Formula	Symmetry	Functional	Result
Fe<sub>3</sub>NaO<sub>12</sub>V<sub>3</sub>	P1, #1	r²SCAN+U	hole effective density of states (Nv) at room temperature 7.4e+20 per cm³; E(VB) − E(VB−1) in the spin channel of the valence-band maximum 1.33 eV; energy separation between the spin-up and spin-down valence-band maxima 0.11 eV
ordered AuAlSe<sub>0.5</sub>S<sub>1.5</sub>	C2, #5	r2SCAN	m<sub>e</sub>* at 4° from the ab-plane normal 0.31 mₑ; electron effective mass m<sub>e</sub>* at 4° from a 0.37 mₑ; electron effective mass along b 0.62 mₑ